Simulation summary

GGA-PBEsol gives orthorhombic intermetallic Ti$_2$TaVMo$_2$ in Imm2, #44 (periodic 1/1 multilayer) a mean distance from V to its 16 nearest neighbours of 3.047 Å.